DFT results

Calculations on a substitutional iron impurity at the hafnium site (Fe_Hf) in ordered Hf0.5Zr0.5O2 (space group No. 7) (ordered alloy, lowest-energy configuration for each charge state) with HSE06 (remark: the supercell may bias an open shell's anisotropy; not checked against measurements) yield a formation energy shift per percent of tensile biaxial (001) strain, q = -1, at EF = EV of 22 meV/% and a dE^f/dε under [100] uniaxial tension, charge state -1, EF = EV of 14 meV/%.